Simulation summary

tetragonal Ta₄AlW₅ (space group P4/mmm) | r²SCAN | E_form: -0.04 eV/atom
rhombohedral MgCd₄SSe₄ (space group R3m) | PET-OMAD-S (machine-learned potential) | E_form: -0.70 eV/atom
tetragonal In₃Zn₂Sn (space group P4/mmm) | r²SCAN+SOC | E_form: 0.14 eV/atom
niobium germanium carbide MAX phase | PET-OMat-S (machine-learned potential) | E_form: -0.57 eV/atom
Al5AsSb4 (space group Imm2) | LDA (remark: doubtful: it includes the strain energy of another functional's geometry) | E_form: -0.19 eV/atom
orthorhombic TlPSSe₂ (space group Immm) | LDA (remark: doubtful: it relaxed to a cell whose proportions differ from the given one's by over 8%) | E_form: -0.21 eV/atom
cubic Rb₂CaMgF₆ (space group Fm3̄m) | LDA (remark: doubtful: it includes the strain energy of another functional's geometry) | E_form: -3.62 eV/atom
VPd3Se4 (space group P-43m) | optB88-vdW | E_form: -0.30 eV/atom
monoclinic Hf₂ZrSe₄S₂ (space group Cm) | optB88-vdW (remark: doubtful: it includes the strain energy of another functional's geometry) | E_form: -1.45 eV/atom
rhombohedral In₂CoNiSb₂ (space group R3m) | HSE06 | E_form: -0.08 eV/atom
tetragonal Ag₂ZnGeTe₄ (space group I4̄2m) | AM05 (remark: doubtful: it includes the strain energy of another functional's geometry) | E_form: -0.12 eV/atom
AgCu (space group Pm-3m) | r²SCAN | E_form: 0.14 eV/atom
orthorhombic Ti₂VAu (space group Ama2) | BEEF-vdW | E_form: -0.20 eV/atom
trigonal HfZrRuN₃ (space group P3m1) | LDA (remark: doubtful: it includes the strain energy of another functional's geometry) | E_form: -1.42 eV/atom
Ba2Pt2SnSbGe4 (space group Amm2) | optB86b-vdW (remark: doubtful: it includes the strain energy of another functional's geometry) | E_form: -0.70 eV/atom
trigonal Cd₃Mg₃Se₅Te (space group P3m1) | PBEsol | E_form: -0.82 eV/atom
rhombohedral Sn₃C₃Pb₂ (space group R3m) | PET-MAD-S 1.6 (machine-learned potential) | E_form: 0.79 eV/atom
orthorhombic TiTaGe₂ (space group Pmmm) | r²SCAN (remark: doubtful: it includes the strain energy of another functional's geometry) | E_form: -0.16 eV/atom
tetragonal TiRh₂In (space group P4/mmm) | r²SCAN+rVV10 | E_form: -0.73 eV/atom
tetragonal CaCu₂GeSi (space group I4mm) | HSE06 (remark: doubtful: it includes the strain energy of another functional's geometry) | E_form: -0.37 eV/atom
cubic K₃NbSe₄ (space group I4̄3m) | r²SCAN | E_form: -1.31 eV/atom
hexagonal TiLi₂ (space group P6/mmm) | rSCAN | E_form: 0.39 eV/atom
monoclinic Hg₂Pb₂AsP₂Sb (space group C2) | r²SCAN | E_form: 0.13 eV/atom
monoclinic Sc₆IrRuPt₄ (space group C2/m) | r²SCAN+SOC (remark: doubtful: it includes the strain energy of another functional's geometry) | E_form: -1.16 eV/atom
tetragonal AgCuAsO₄ (space group I4̄) | r²SCAN-L (remark: doubtful: it includes the strain energy of another functional's geometry) | E_form: -0.87 eV/atom
trigonal IrPt₅Ni₃ (space group P31m) | AM05 | E_form: 0.00 eV/atom
tetragonal aluminum monoxycarbide (Al₂CO) (space group I4̄2d) | r²SCAN | E_form: -1.47 eV/atom
orthorhombic W₃TaRh₂ (space group Fmm2) | r²SCAN+SOC (remark: doubtful: it includes the strain energy of another functional's geometry) | E_form: 0.07 eV/atom
tetragonal TaV₂C₃ (space group P4/nmm) | LDA (remark: doubtful: it includes the strain energy of another functional's geometry) | E_form: -0.51 eV/atom
Zn6S2Se3Te (space group P3m1) | r²SCAN | E_form: -0.81 eV/atom
LaPdIn2Si (space group Imm2) | optB88-vdW | E_form: -0.48 eV/atom
rhombohedral Pb₇SSe₅Te (space group R3m) | PET-OMat-S (machine-learned potential) | E_form: -0.54 eV/atom